Simulation summary

formula  space group  system  functional  remark  result
Co1 Si2  Fm$\bar{3}$m  random distribution of Cl on the Co sublattice, 36% of Co sites, equivalent to 12.1 per 100 total lattice sites  PBEsol  the lattice partly rebuilt itself on relaxing; a cell changed shape, which a film might not allow; not fully relaxed  N(E$_{F}$) 0.26 states/(eV atom)
Au  Fm$\bar{3}$m  isolated 5 nm thick (111) slab, 21-atomic-layer-thick film  PBEsol + non-self-consistent spin-orbit coupling on rescaled r2SCAN geometries  -  N(E$_{F}$) 0.303 states/(eV atom)
Mo  Im$\bar{3}$m  random distribution of Re on the Mo sublattice, concentration of 6.0 per 100 host sites  r2SCAN on PBEsol geometries  -  N(E$_{F}$) 0.57 states/(eV atom)
C1 Ta1  Fm$\bar{3}$m  isolated 0.45 nm thick (100) slab, 2-atomic-layer-thick film  RPBE on rescaled r2SCAN geometries  -  N(E$_{F}$) 0.394 states/(eV atom)
Ru$_{36}$W$_{24}$C$_{40}$ in amorphous form  -  liquid-quenched  PBEsol  some light atoms bonded to each other; not fully relaxed; a learned potential made the glass  DOS at the Fermi level 0.51 states/(eV atom)
Al1 Ni1  Pm$\bar{3}$m  random distribution of Cu on the Ni sublattice, 12% of Ni sites, equivalent to 6.1 per 100 total lattice sites  PBEsol  -  N(E$_{F}$) 0.36 states/(eV atom)
Al3 Ir1  P6$_{3}$/mmc  freestanding 0.85-nm-diameter nanowire oriented along the [2$\bar{1}$$\bar{1}$0] direction, Al$_{12}$Ir$_{4}$ per period, 16 atoms in total  r2SCAN  partly reconstructed from the ideal cut  N(E$_{F}$) 0.355 states/(eV atom)
W  Im$\bar{3}$m  random distribution of Ar on the W sublattice, concentration of 6.0 per 100 host sites  LDA on PBEsol geometries  -  N(E$_{F}$) 0.50 states/(eV atom)
amorphous Ti72Al18C10  -  melt-quenched  PBEsol  a learned potential made the glass  DOS at the Fermi level 1.1 states/(eV atom)
Al3 Ru2  I4/mmm  isolated 0.65 nm thick (110) slab, 3-atomic-layer-thick film  r2SCAN  -  N(E$_{F}$) 0.536 states/(eV atom)
Ru$_{36}$Si$_{54}$N$_{10}$ in amorphous form  -  liquid-quenched  PBEsol  a learned potential made the glass  DOS at the Fermi level 0.27 states/(eV atom)
Ta  Im$\bar{3}$m  random distribution of Ir on the Ta sublattice, concentration of 3.0 per 100 host sites  r2SCAN on PBEsol geometries  -  N(E$_{F}$) 1.1 states/(eV atom)
HfSi2  Cmcm  free-standing 0.82 nm diameter [001] nanowire, 12 atoms per repeat, as Hf4Si8  r2SCAN  magnetic here, unlike the bulk, perhaps spuriously; functionals differ widely on its moments; another spin state competes  N(E$_{F}$) 0.412 states/(eV atom)
Cu  Fm$\bar{3}$m  random distribution of Cl on the Cu sublattice, concentration of 5.8 per 100 host sites  PBEsol  -  N(E$_{F}$) 0.28 states/(eV atom)
Si2 Zr1  Cmcm  isolated 3.22 nm thick (010) slab, 21-atomic-layer slab, Si-terminated on both sides, unrelaxed spacing of 2.14 Å to the subsurface Zr layer  RPBE on rescaled r2SCAN geometries  -  N(E$_{F}$) 0.355 states/(eV atom)
ZrN  Fm-3m  free-standing 2.98 nm thick (100) film, 13 atomic layers  PBEsol + non-self-consistent spin-orbit coupling on rescaled r2SCAN geometries  -  N(E$_{F}$) 0.316 states/(eV atom)
Si2 Ti1  Fddd  random distribution of Ar on the Si sublattice, 4% of Si sites, equivalent to 2.9 per 100 total lattice sites  r2SCAN on PBEsol geometries  -  N(E$_{F}$) 0.32 states/(eV atom)
Ti  P6$_{3}$/mmc  freestanding 0.44-nm-diameter nanowire oriented along the [0001] direction, 4 atoms per unit cell  r2SCAN  a lower magnetic state may have been missed; magnetic here, unlike the bulk, perhaps spuriously; another spin state competes  N(E$_{F}$) 0.882 states/(eV atom)
Al3Hf  I4/mmm  free-standing 1.15 nm diameter [100] nanowire, D022 structure, 24 atoms per repeat, as Al18Hf6  RPBE on rescaled r2SCAN geometries  partly reconstructed from the ideal cut  N(E$_{F}$) 0.558 states/(eV atom)
PdSi  Pnma  free-standing 1.36 nm diameter [010] nanowire, 34 atoms per repeat, as Pd17Si17  RPBE on rescaled r2SCAN geometries  -  N(E$_{F}$) 0.455 states/(eV atom)
Al2 Sc1  Fd$\bar{3}$m  isolated 1.16 nm thick (110) slab, 9 atomic planes, top and bottom surfaces terminated by aluminum  RPBE on rescaled r2SCAN geometries  -  N(E$_{F}$) 0.664 states/(eV atom)
Al1 Rh1  Pm$\bar{3}$m  random distribution of Mg on the Al sublattice, 12% of Al sites, equivalent to 6.1 per 100 total lattice sites  r2SCAN on PBEsol geometries  -  N(E$_{F}$) 0.12 states/(eV atom)
CoAl  Pm-3m  free-standing 1.91 nm diameter [110] nanowire, 102 atoms per repeat, as Al51Co51  RPBE on rescaled PBEsol geometries  -  N(E$_{F}$) 0.487 states/(eV atom)
Al$_{3}$V in amorphous form  -  melt-quench structure, spins initialised parallel  r2SCAN on PBEsol geometries  this functional tends to overestimate metals' moments; a learned potential made the glass  DOS at the Fermi level 0.47 states/(eV atom); energy above the I4/mmm crystal 0.273 eV atom⁻¹